First-principles data

- CH3C(CH2)C(CH3)CH3/Ru(10-15) adsorption system: rev-vdW-DF2 (remark: this method missed its lab check) energy of formation from CH4(g) and H2(g) 2.60 eV
- a-InGaO (In:Ga = 3:1), O atom (bonded to 3 In and 1 Ga; 2.37 Å from the defect) at an O vacancy holding one H (charge +1; as H on metal; the missing O was bonded to 3 In and 1 Ga; nearest metals In at 2.0 Å, In at 2.2 Å, In at 2.3 Å, Ga at 2.9 Å and In at 3.7 Å): HSE06 on r²SCAN geometries (remark: such values missed their lab check; a learned potential made the glass) ¹⁷O quadrupolar coupling constant C_Q -2.34 MHz
- wurtzite GaN (space group P63mc), Si on Ga's site next to a vacancy of N, net spin 0 μB at charge +2 and 1 μB at charge +1: r2SCAN meta-GGA (remark: the pair isn't bound at some charges; such values missed their lab check) relaxation energy in charge state +2, from the equilibrium geometry of charge state +1 0.61 eV, S (q = +2, from the q = +1 geometry) 20, effective phonon energy at charge +2, +2/+1 configuration coordinate 26 meV, relaxation energy in charge state +1, from the equilibrium geometry of charge state +2 0.62 eV, S (q = +1, from the q = +2 geometry) 19, effective phonon energy at charge +1, +2/+1 configuration coordinate 27 meV
- adsorbed CHCCHCCH on Al/Ir-terminated IrAl(110): optB88-vdW//rev-vdW-DF2 (remark: the same calculation in rev-vdW-DF2 missed its lab check) energy of formation from CH4(g) and H2(g) 6.44 eV
- α-cristobalite SiO2(101) surface with 4.9 single silanol groups per nm², C atom (in C12H33N4Ti; bonded to 2 H, N and C; C-N 1.49 Å, C-C 1.52 Å) of reacted Ti(NEtMe)4 (turned into C12H33N4Ti (with H from the slab, on O)), θ = 0.61 nm⁻²: r²SCAN on r²SCAN+rVV10 geometries (remark: other products may be lower) Bader charge on C in the ground state 0.32 e, q_Bader(C) with the core hole (hole charge included) -0.74 e, number of electrons gained by the adsorbate on core-hole formation from Bader analysis, which overestimates the charge transfer 0.05
- aqueous cleavage of the Ti-N bond of Ti(OOH)(OH)2-NHTi(OH)3 (a cluster model of titanium nitride in peroxide) by OH⁻, hydrolytic pathway, 1 M etchant, 3 added explicit waters: r²SCAN-D4/SMD//B3LYP-D4 (remark: this method missed its lab check; includes the metal's uptake of water; the metal may hold too few waters; forms with a further bridge, which can be much lower, were left out) free energy of the pre-reaction complex with respect to the isolated reactants at 25 °C -30.0 kJ mol⁻¹, ΔG‡ (Ti–N cleavage, 25 °C, vs. separated reactants) -27.4 kJ mol⁻¹, Gibbs free energy of the product complex relative to the separated reactants at 25 °C -137.7 kJ mol⁻¹
- Si (space group Fd-3m), Mg on Si's site at the 30° Shockley partial, Burgers vector 1/6⟨112⟩, line along ⟨110⟩, glide plane (111), core structure: glide set, with its core atoms paired along the line, one defect per 15.4 Å of line: dielectric-dependent r²SCAN hybrid on r²SCAN geometries (remark: the same calculation in r2SCAN missed its lab check) binding energy to the dislocation (positive = attractive) for a mid-gap Fermi level, charge state 0 at the core and -1 in the bulk 0.99 eV
- bare Mo(110) slab, reaction OctPO3H2 → C8H18O3P* + H* (by C-H scission; OctPO3H2 = octylphosphonic acid), 1.54 nm² supercell: r²SCAN+rVV10 (remark: not checked against measurements) reaction energy with the products still adsorbed, referenced to the separated reactants -3.12 eV
- bixbyite In2O3 (space group Ia-3), Cu on In's site, S6-symmetric In site, neutral, 2 unpaired electrons: DFT (PBEsol) Cu–O distance to the 6 nearest O neighbors 2.06 Å, harmonic copper–oxygen stretch constant for the 6 closest oxygen atoms 1.9 eV/Å²
- near-interface O vacancy in Si2N2O/Si(001), at a depth of 1.8 Å in amorphous Si2N2O from interface 2, 2-fold coordinated by Si: HSE06 hybrid DFT (remark: one site in one model; a lower state of another sort isn't counted; this method missed its lab check) (+2/+1) charge transition level above the Si VBM 0.03 eV, CTL (+2/+1) depth below the Si CBM 1.09 eV, (+2/+1) charge transition level above the VBM of amorphous Si2N2O 1.75 eV, trap depth below the conduction band of amorphous Si2N2O, +2/+1 transition 3.26 eV, (+1/0) charge transition level above the Si VBM 0.56 eV, CTL (+1/0) depth below the Si CBM 0.56 eV
- aqueous equilibrium [Fe(C2O4)2(H2O)2]⁻ + C2O4²⁻ ⇌ [Fe(C2O4)3]³⁻ + 2 H2O, ligand, in any protonation state: oxalate: ωB97M-V/SMD//B3LYP-D4 with no outer waters (remark: this method missed its lab check; the method's mean absolute error on like measurements is 8.1 log units) base-10 logarithm of the binding constant K at 25 °C 14.9, standard Gibbs free energy of reaction at 25 °C -85.1 kJ mol⁻¹
- gaseous AsHBr⁻, anion of: bromohydridoarsenic: ωB97M-V//ωB97X-D3(BJ) 2S+1 (ground state) 1
- bare TiN(100), C atom (bonded to 2 H and 2 C; 3.2 Å above the adsorbate-free surface's top heavy atom) of intact adsorbed butanal, coverage 0.86 per nm²: PBEsol ΔSCF on r²SCAN+rVV10 geometries (remark: not checked against measurements; the hole is probably overscreened in this small cell) core-level C 1s binding-energy shift (relative to C bonded to 2 H and 2 C in gaseous butanal, 1.50 and 1.52 Å from its heavy neighbours, after adding the adsorbate-free surface's work function) -3.16 eV
- one Zr atom on free-standing pristine monolayer 1H-MoSe2, at the transition state for passing through: r²SCAN+rVV10 energy cost of deforming the sheet 6.45 eV
- near-interfacial In DB backed by one O and two P in the HfO2/InP(001) heterostructure (In-terminated substrate), 0.9 Å into the InP from interface 2, the lower cation-terminated (001) face of InP against HfO2, total charge 0, reaction: In• + H2 → In-H + H: HSE06 hybrid DFT (remark: one path at one site in one model; the dangling bond's spin starts on another atom; the released atom ends up bonded, not free; not checked against measurements) energy barrier from the initial state to the transition state 1.86 eV, reverse barrier 0.62 eV, ΔE_rxn 1.24 eV
- EtI adsorbed on bare β-Mo2N(001), undissociated, 0.69 molecules/nm²: rev-vdW-DF2 (remark: the same calculation in r2SCAN+rVV10 missed its lab check; the surface is metastable, as it has a lower form; at best metastable, as a reacted form is lower in r2SCAN+rVV10) E_ad (negative values indicate attraction to the surface) -1.17 eV
- monoclinic HfO2 (space group P21/c), Os on Hf's site, net spin 2 μB at charge +2 and 3 μB at charge +1: HISS (remark: a lower electronic state was found; such values missed their lab check) vertical emission energy for radiative electron capture at charge state +2 3.12 eV, vertical optical ionization energy, electron to the conduction band, initial charge state +1 6.51 eV
- gas-phase dissociative ionization e⁻ + MoMeCl2 → MoMeCl⁺ + Cl + 2 e⁻: r²SCAN-D4//ωB97X-D3(BJ) (remark: not checked against measurements) thermochemical threshold at 0 K 12.20 eV
- H atom loss from gas-phase HOCO⁻ to give CO2⁻, parent molecule: hydroxyformyl radical: ωB97M-V//ωB97X-D3(BJ) (remark: not checked against measurements) dissociation energy at 0 K 2.00 eV
- TaNBr2* → TaNBr* + Br* on the N-terminated ε-TaN(10-11) surface: rev-vdW-DF2 (remark: this method missed its lab check) activation energy from the adsorbed reactant 0.30 eV
- wurtzite-type AlN with strontium substituted on 12.5% and silicon on 12.5% of the cation sites, zero stress, one Al36Sr6Si6N48 special quasirandom structure (SQS): r²SCAN+rVV10 (remark: this method missed its lab check) piezoelectric coupling coefficient k_t^2 3.7 %
- α-Al2O3 (space group R-3c), As(Al), charge -3, spin 1/2, about C1 symmetry, nucleus: O with 4 Al at 1.83 to 2.00 Å, 2.89 Å from the atom with the most spin: HSE06 hybrid DFT (remark: this charge is never the stable one) smallest-magnitude principal value of the ¹⁷O hyperfine tensor -59.1 MHz, intermediate-magnitude principal value of the ¹⁷O hyperfine tensor -59.2 MHz, oxygen-17 hyperfine interaction tensor eigenvalue farthest from zero -77.8 MHz, core contribution to the ¹⁷O Fermi contact term 3.82 MHz
- amorphous In-Ga-Zn-O (In:Ga:Zn = 2:1:1), H atom (neighbours Zn at 1.63 Å (which has 3 O), In at 2.09 Å (5 O); nearest O at 2.24 and 2.50 Å; H at 1.94 Å) with the most spin in its sphere at an O vacancy holding two H (charge +1; as two H on metals; the missing O was bonded to 1 In, 1 Ga and 1 Zn; nearest metals Zn at 1.7 Å, Ga at 2.0 Å, In at 2.3 Å, Ga at 2.8 Å and Zn at 3.6 Å): HSE06 on r²SCAN geometries (remark: a learned potential made the glass; the structure isn't a minimum in HSE06; this form is never the stable one in HSE06) ¹H Fermi contact hyperfine coupling 707 MHz, ¹H hyperfine interaction along the principal axis of weakest coupling 702 MHz, ¹H A-tensor principal value (middle by absolute value) 709 MHz, ¹H HFCC (largest-magnitude principal component) 711 MHz
- gas-phase reaction SbMe2(NEt2) → SbMe2 + NEt2: ωB97M(2)//PBE0-D3(BJ) (remark: not checked against measurements) BDE at 298 K 225.0 kJ mol⁻¹
- Cu (space group Fm-3m), [011] step on the (100) surface, vicinal model: unreconstructed (5 -1 1), single-height steps, terrace width = 6.3 Å: RPBE on rescaled PBEsol geometries (remark: the same calculation in r2SCAN+rVV10 missed its lab check) step formation energy E_step per unit cell along the step 127 meV, formation energy per unit length of step edge 48.9 meV/Å
- gas-phase reaction As(NMe2)3 → AsH(NMe2)2 + MeN=CH2: ωB97M-V//PBE0-D3(BJ) (remark: not checked against measurements) reaction enthalpy change, ΔH_rxn (298 K) 101.5 kJ mol⁻¹, Gibbs free energy of reaction at 298 K and 1 bar 48 kJ mol⁻¹, Gibbs free energy of reaction at 500 K and 1 bar 10 kJ mol⁻¹, Gibbs free energy of reaction at 700 K and 1 bar -26 kJ mol⁻¹
- HBr/Co(0001), clean surface, undissociated, 1.19 molecules/nm²: r²SCAN+rVV10 (remark: at best metastable, as a reacted form is lower in r2SCAN+rVV10) q_ads (Bader, net) 0.04 e, ΔΦ -0.62 eV, absolute Hirshfeld spin moment of the adsorbate 0.02 μB
- isolated system of one neutral chromium atom and one neutral iron atom, ΔE = E_pair − ΣE_atom, lowest electronic state identified: scalar-relativistic r²SCAN (remark: not checked against measurements) V(r = 1.1 Å) 28.63 eV, V(r = 1.2 Å) 14.91 eV, V(r = 1.3 Å) 7.374 eV, V(r = 1.4 Å) 3.514 eV, V(r = 1.5 Å) 1.751 eV, V(r = 1.6 Å) 1.105 eV
- oxidative attack of H2O2 on the Ge–Ge bond of the SiGe model cluster GeH(SiH3)2-GeH3 in aqueous solution, 3 additional explicit water molecules, 1 M etchant, single-step oxidation: PBE0-D3(BJ)/SMD//B3LYP-D4 (remark: this method missed its lab check; the change with temperature is unreliable; B3LYP-D4 and ωB97M-V disagree, so the saddle may be misplaced; ωB97M-V's barriers for Ge and SiGe are far above those from measured etch rates) log10 of the Eyring rate constant per bond (s⁻¹) at 80 °C and 1 M etchant -12.2
- clean (111) face of CoSi2 exposing a Si-Co-Si triple layer, reaction Hf(NMe2)4 → Hf(NMe2)3* + NMe2* (Hf(NMe2)4 = tetrakis(dimethylamido)hafnium), 1.10 nm² surface unit cell, gas-phase pressure of 10 Pa: transition-state theory on optB88-vdW//r²SCAN+rVV10 (remark: r2SCAN+rVV10 missed its lab check on sticking probabilities; crowded by its periodic images) common logarithm of the forward reaction rate coefficient (per second, from the adsorbed state) at 250 °C 8.0
- the gas-phase reaction Si(GeH3)(OMe)3 → Si(OMe)3 + GeH3: ωB97M(2)//PBE0-D3(BJ) BDE at 298 K 325.3 kJ mol⁻¹
- CH2CNH_ad → CH2CN_ad + H_ad on δ-Ni2Si (100) (Ni-terminated, axes b < a < c): RPBE//rev-vdW-DF2 activation energy from the adsorbed reactant 1.06 eV, transition-state energy relative to the gas-phase reactant -0.16 eV